amorphous InGaZnO4 of low density (4.75 g/cm³), Zn atom (bonded to 5 O; 2.93 Å from the defect) at interstitial H (charge -1; as a hydroxyl; nearest metals Zn at 2.4 Å, In at 2.5 Å, Zn at 2.5 Å, Zn at 2.9 Å and Ga at 3.1 Å); r²SCAN (remark: such values missed their lab check; a learned potential made the glass; metals trap two of the electrons, and in HSE06 such forms are almost never as stable as charge +1); quadrupole coupling C_Q of ⁶⁷Zn: -21.7 MHz; field-gradient asymmetry η: 0.67
α-quartz SiO2, C(O), charge +1, spin 1/2, about C1 symmetry, nucleus: C with 1 O at 1.38 Å and 2 Si at 1.84 to 1.85 Å, part of the defect and with the most spin; r2SCAN on HSE06 geometries (remark: this charge is never the stable one); net spin on the atom (in its Voronoi cell): 0.722 electrons
[In(H2O)6]³⁺ dissolved in water, S = 0 state in an octahedral environment; B3LYP-D4/C-PCM with no outer waters; shortest bond length from In to water: 2.191 Å; longest bond length from In to water: 2.199 Å
gas-phase dissociation InMeBr2 → InBr2 + CH3; ωB97M-V//ωB97X-D3(BJ) (remark: not checked against measurements); bond dissociation energy at 0 K: 2.63 eV
CoSi [P2_13], free-standing wire, 1 nm across and running along [110],, modeled as a periodic Co23Si23 cell of 46 atoms; RPBE on rescaled r2SCAN geometries (remark: a lower magnetic state may have been missed); density of states at the Fermi level: 0.650 states/(eV atom)
freestanding Hf0.5Zr0.5O2 membrane with (011) faces and 12 cation layers, derived from the polar oIII polymorph (Pca2_1), polar c axis, alternating Hf/Zr planes, (1×2) surface cell, 1 O²⁻ added to the positive face and as many removed from the negative face per 75 Å²; one-shot HSE06 on r2SCAN+rVV10 orbitals and geometries (remark: not checked against measurements); surface energy (mean of both faces): 1.53 J/m2; energy relative to the bulk monoclinic (P21/c) phase: 364.3 meV per cation; energy of the crystal that it was cut from relative to the bulk monoclinic (P21/c) phase: 66.1 meV per cation
hcp-Ti(0001)/bcc-Mo(110) interface, the lowest in energy of 3 small samples, listed from the bottom up, matched at 14:15 surface cells, strained by up to 0.7%, close-packed rows parallel, with about 25% of the atoms exchanged at random between the two interfacial planes; r2SCAN + Landauer transport (remark: this method missed its lab check on sharp joins of pure metals; the mixing is imposed, and needn't be stable; may not be converged); specific resistance of one spin channel alone (spin up): 4.52 fΩ m²; specific resistance of one spin channel alone (spin down): 4.58 fΩ m²
pristine Ru(0001), reaction HfCl4 → HfCl3* + Cl* at a full inhibitor layer of butanethiol (bound by BuSH → C4H9S* + ½ H2; 5.7 per nm²), less one molecule per cell,, 1.57 nm² periodic slab model; rev-vdW-DF2//r2SCAN+rVV10 (remark: not checked against measurements); reaction energy (from the separated reactants to the adsorbed products): -0.77 eV
AuSb2 [Pa-3], r2SCAN lattice parameters and atomic positions; r2SCAN + SOC; product ρλ of resistivity and mean free path (constant mean free path): 17.5 ×10⁻¹⁶ Ω m²
N,N'-dimethyl-2,4-pentanediimine (enamine) adsorbed on bare Cu(111), molecular adsorption, coverage 1.14 nm⁻²; r2SCAN+rVV10; net Bader charge on the adsorbate: 0.00 e; work function change on adsorption: -2.00 eV
gas-phase dissociative electron attachment e⁻ + Al(CH2Ph)Cl2 → Al(CH2Ph)Cl⁻ + Cl; B2GP-PLYP-D3(BJ)//ωB97X-D3(BJ) (remark: not checked against measurements); thermochemical threshold energy at 0 K: 3.24 eV
diamond cubic Si [Fd-3m], B on Si's site next to S on Si's site, charge 0, C3v symmetry; PBEsol at r2SCAN's lattice; mean distance from B to 3 Si neighbours (for the defect's B, 64-site cell, one k-point): 2.025 Å; mean distance from S to 3 Si neighbours (for the defect's S, 64-site cell, one k-point): 2.350 Å